Simulation summary

compound & space group & case & method & remark & net magnetic moment [μB/atom] \\
\hline
strontium iron tantalum oxide (Sr$_{2}$FeTaO$_{6}$) & P2$_{1}$/c & (010) surface, 8.4 Å film & r²SCAN & not the ground state & 0.5 \\